{"formula": "alpha-quartz SiO2", "sg": "P3_221", "case": "S–Zr defect pair (S_O–Zr_Si), charge state +3, C1 symmetry", "xc": "PBEsol at r²SCAN's lattice", "bond length S-O (at the defect) [Å]": 1.609}